Computed values

1. reaction SiHCl<sub>3</sub>* → SiCl<sub>3</sub>* + H* on Si-terminated CoSi<sub>2</sub>(111) precovered with 3.4 acac per nm², 1.49 nm² cell, acac: acetylacetonate: harmonic transition-state theory on RPBE//rev-vdW-DF2 (remark: the layer rearranges into a lower form than its reference; the layer has a lower arrangement that the search missed; counts from the reactant's rearranged layer; the barrier may be too low, as DFT didn't follow the whole path; a lower path may have been missed; may be too fast, as any rise to the separated fragments isn't counted; the reactant is unbound in this method, so this means little) decadic logarithm of the forward rate coefficient in s⁻¹ at 200 °C -18.2, decadic logarithm of the forward rate coefficient in s⁻¹ at 300 °C -12.9, decadic logarithm of the forward rate coefficient in s⁻¹ at 400 °C -9.1
2. interstitial hydrogen in amorphous indium tin oxide (In:Sn = 9:1), mean over O sites bonded to 1 In + 2 Sn: DFT-r2SCAN (remark: a learned potential made the glass; not checked against measurements) ΔE vs the average O site for the +1 charge state 0.17 eV
3. rock salt AlN with Be on 16.7% of the cation sites and Sn on 16.7% of the cation sites, stress-free, one quasi-random Al32Be8Sn8N48 cell: DFT-r2SCAN (remark: the same calculation in HSE06 missed its lab check) calculated E<sub>g</sub> (counting any defect levels) 3.45 eV
4. HfZrO<sub>4</sub> (space group #4), Ca atom occupying a Zr lattice site (CaZr), an ordered alloy: r2SCAN with HSE06 band edges + a polaron self-interaction correction (remark: a charge may not be stable; the host's gap may be too narrow; the carriers probably lie mostly on the host's atoms) transition level ε(1-/2-) measured from the VBM 1.04 eV, transition level ε(1-/2-) measured down from the CBM 4.66 eV
5. shorted metal-ferroelectric-metal structure of Pca2_1 ZrO<sub>2</sub>(001) with Mo(110) as top and bottom electrodes, 8 cation planes thick, bcc Mo strained to fit the film, abrupt single-domain model, polarization counted from cubic fluorite, with 1/2 O removed and 1/2 F added for each outermost cation at its top interface, polarized toward the top interface, at the interface that the polarization points toward: r2SCAN+rVV10 (remark: not checked against measurements) maximum O–cation rumpling at the film's termination (positive for O outward) 0.84 angstrom
6. non-crystalline Ga-Zn oxide of metal composition Ga:Zn = 1:2, Ga atom (bonded to 4 O at 1.83 to 1.87 Å), defect-free, quenched sample 7: DFT-r2SCAN (remark: such values missed their lab check; a learned potential made the glass) quadrupole interaction constant C_Q of the ⁷¹Ga nucleus -7.2 MHz, quadrupolar asymmetry parameter η<sub>Q</sub> 0.24
7. B diffusion along the Σ5 (001) twist grain boundary in fcc Rh: DFT-PBEsol (remark: the same calculation in r2SCAN missed its lab check) excess energy of B on a substitutional site over the most favorable B configuration there 1.22 eV
8. polar orthorhombic (Pca21) ZrO<sub>2</sub> with Sn on 6.25% of the cation sites, (111) film at 0% biaxial strain, one quasi-random Zr30Sn2O64 cell: r2SCAN+rVV10 theoretical density 6.124 g/cm^3, effective frequency of the polar phonons 304 cm^-1
9. a-InGaZnO (In:Ga:Zn = 1:4:1), Ga atom (bonded to 4 O at 1.81 to 1.94 Å), defect-free, quenched sample 5: DFT-r2SCAN (remark: such values missed their lab check; a learned potential made the glass) quadrupole interaction constant C_Q of the ⁷¹Ga nucleus 17.5 MHz, quadrupolar asymmetry parameter η<sub>Q</sub> 0.30
10. beta-Ga<sub>2</sub>O<sub>3</sub> (space group #12), Ga–Ca complex (Ga<sub>i</sub>–Ca<sub>Ga</sub>), charge +1, spin 1/2, on the Ga site with 6 O at a mean 2.00 Å, about C1 symmetry, nucleus: O with 3 Ga at 1.86 to 1.99 Å, 2.96 Å from the atom with the most spin: r2SCAN on HSE06 geometries (remark: this charge is never the stable one) oxygen-17 quadrupole coupling constant (QCC) 5.58 MHz, Voronoi spin population of the atom 0.087 electrons
11. Re diffusion along the Σ7 (21-30)[0001] symmetric tilt grain boundary in hcp Ru: RPBE (remark: the same calculation in r2SCAN missed its lab check) Re–V pair migration energy along [0001] (Ru sites) 1.61 eV, Re–V pair migration energy along [4-510] (Ru sites) 2.19 eV, Re interstitial(cy) migration barrier along [0001] 1.03 eV
12. amorphous In-Ga oxide (In:Ga = 2:1), In atom (with a share of the trapped electrons; neighbours O at 2.12, 2.19, 2.26, 2.45 and 2.65 Å; nearest metal Ga at 2.79 Å; 1.64 Å from the defect) at an O vacancy (charge 0; the missing O was bonded to 2 In and 1 Ga; nearest metals In at 1.6 Å, Ga at 1.7 Å, In at 2.6 Å, In at 3.3 Å and In at 3.6 Å): DFT-r2SCAN (remark: a learned potential made the glass) excess s-electron population in the atomic sphere over that of the same atom in the absence of the defect 0.10
13. pristine AlN(10-10), reaction C3H8(g) → CH(CH3)2* + H* (dissociative adsorption; CH(CH3)2 goes to the Al atom and H to the N atom) at two top atoms that face each other across a trough (bare Al and bare N), 1.23 nm² cell: r2SCAN+rVV10 new C-Al bond length in the product 2.01 angstrom, new H-N bond length in the product 1.02 angstrom
14. reaction Al(CH3)2(Cp)* → Al(CH3)2* + (Cp)* on Al-terminated NiAl(100): harmonic transition-state theory on rev-vdW-DF2 (remark: this method missed its lab check on barriers; no saddle was found on the path) log10 of the reverse rate coefficient in s⁻¹ per surface site at 300 °C, for unit coverages of the reacting species 6.8, log10 of the reactive sticking coefficient at 300 °C 0.0
15. Ta at the Σ9 (114)[1-10] symmetric tilt grain boundary in fcc Ir, substituting for Ir, 3.19 solute atoms per nm²: DFT-r2SCAN (remark: a lower structure may exist) minimum Ta-Ir internuclear distance 2.67 angstrom, minimum Ta-Ta internuclear distance 2.72 angstrom, Bader charge on the tantalum solute 1.50 e, additional expansion perpendicular to the boundary plane vs. the clean boundary 0.04 angstrom
16. non-crystalline In-Zn oxide of metal composition In:Zn = 1:2, O atom (bonded to 2 In and 2 Zn; 3.38 Å from the defect) at interstitial H (charge -1; as a hydroxyl; nearest metals Zn at 2.3 Å, Zn at 2.4 Å, In at 2.8 Å, Zn at 3.0 Å and In at 3.0 Å): HSE06 on r2SCAN geometries (remark: such values missed their lab check; a learned potential made the glass; it may ionize in a larger cell; metals trap two of the electrons, and in HSE06 such forms are almost never as stable as charge +1) oxygen-17 quadrupolar coupling C_Q -0.75 MHz